formula & space group & case & functional & HSE06 migration energy for vacancy-mediated Na diffusion along the most favorable pathway [eV] \\
\hline
Na$_{2}$HfS$_{3}$ & C2/m & ion: Na, by: vacancy, directions: 1 & a search for hops corrected in HSE06 (with a learned potential, which alone relaxed some or all structures) & 0.75 \\